First-principles data

crystal  system  method  remark  thermodynamically stable charge state for all Fermi levels in the In₀.₅Ga₀.₅As gap [e]
O vacancy with added F near the interface of Al2O3 on As-terminated In0.5Ga0.5As(001)  1.0 Å into the amorphous Al2O3 from interface 1, the upper As-terminated (001) face of In0.5Ga0.5As against Al2O3  DFT (r2SCAN)  one site in one model; shallow levels aren't counted  1